Task: estimate the vdW-DF result for the (0 1 0) face of orthorhombic Pd3Ag2Sn (space group Cmmm) (t_film = 12.3 Å).
Answer: electronic density of states near the Fermi level (within about 0.2 eV) 0.257 states/eV per atom

Task: estimate the PBEsol result for the (1 0 0) face of tetragonal SrMgPt2Sn (space group I-4m2) (t_film = 4.3 Å) (remark: doubtful).
Answer: electronic density of states near the Fermi level (within about 0.2 eV) 0.728 states/eV per atom

Q: What does r²SCAN give for a (100) film of Mg2Ag2In (about 8 Å thick (on the ordered crystal's own axes), with Au for the outermost Ag)?
A: The electronic density of states near the Fermi level (within about 0.2 eV) is 0.370 states/eV per atom.

Task: estimate the PBEsol result for Ag7Cu (space group Cmmm).
Answer: electronic density of states near the Fermi level (within about 0.2 eV) 0.245 states/eV per atom

Q: What does vdW-DF3-opt1 give for cubic NiCuZnAl (space group F-43m)?
A: The electronic density of states near the Fermi level (within about 0.2 eV) is 0.327 states/eV per atom and the average band velocity magnitude at EF is 9.352 10⁵ m/s.

Q: What does PBEsol give for the (010) surface of Pd3Au4 (space group Immm) (9.8 Å film)?
A: The electronic density of states near the Fermi level (within about 0.2 eV) is 0.713 states/eV per atom.

Task: estimate the r²SCAN result for the (1 1 0) face of tetragonal Ti3CoPd2 (space group P4/mmm) (t_film = 7.9 Å).
Answer: electronic density of states near the Fermi level (within about 0.2 eV) 0.722 states/eV per atom, spin polarization around the Fermi energy 25.63 % and largest atomic spin magnetic moment 1.571 μ_B

Task: estimate the HSE06 result for a thin film exposing the (110) face of ZrAg4 (parent-cubic {210} orientation, thickness of about 14 Å, with replacement of the outermost silver by copper).
Answer: electronic density of states near the Fermi level (within about 0.2 eV) 0.330 states/eV per atom

Q: What does WC give for monoclinic PdNi (space group C2/m)?
A: The electronic density of states near the Fermi level (within about 0.2 eV) is 1.510 states/eV per atom, the average band velocity magnitude at EF is 2.380 10⁵ m/s, the spin polarization around the Fermi energy is -79.69 % and the largest atomic spin magnetic moment is 0.814 μ_B.

Q: What does r2SCAN+rVV10 give for the (10-10) surface of Ca2Au6Sb (space group P-3m1) (16.5 Å film)?
A: The electronic density of states near the Fermi level (within about 0.2 eV) is 0.331 states/eV per atom.

Task: estimate the PBEsol result for tetragonal NiTe (space group I4/m).
Answer: electronic density of states near the Fermi level (within about 0.2 eV) 0.693 states/eV per atom

Q: What does HSE06 give for tetragonal CaMnNiP2 (space group I-4m2)?
A: The electronic density of states near the Fermi level (within about 0.2 eV) is 0.252 states/eV per atom.

Q: What does r²SCAN give for the (001) surface of Mg8Ga (space group I4/mmm) (4.4 Å film)?
A: The electronic density of states near the Fermi level (within about 0.2 eV) is 0.721 states/eV per atom.

Q: What does HSE06 give for the (001) surface of Nb11W (space group Immm) (4.9 Å film)?
A: The electronic density of states near the Fermi level (within about 0.2 eV) is 0.631 states/eV per atom.

Q: What does LDA+U give for the (111) surface of CmO2 (space group Fm-3m) (9.3 Å film) (remark: doubtful)?
A: The electronic density of states near the Fermi level (within about 0.2 eV) is 0.576 states/eV per atom and the spin polarization around the Fermi energy is 100 %.

Q: What does r²SCAN give for the (010) surface of Sc6PAs5 (space group C2/m) (11.4 Å film)?
A: The electronic density of states near the Fermi level (within about 0.2 eV) is 0.198 states/eV per atom.